* monoclinic HfO2 [P2_1/c], cobalt substituting for hafnium (CoHf), M_tot = 4 μ_B at q = -1, M_tot = 3 μ_B at q = -2: DD-r2SCAN (remark: the host also self-traps holes; such values missed their lab check) PL FWHM (0 K, hole capture, initial charge -2) 0.52 eV